DFT results

With r²SCAN, we obtain for GaAg8 (space group I4/mmm) a nearest-neighbour Ag–Ag distance of 2.85 angstrom and a distance between the nearest silver and gallium atoms of 2.86 angstrom.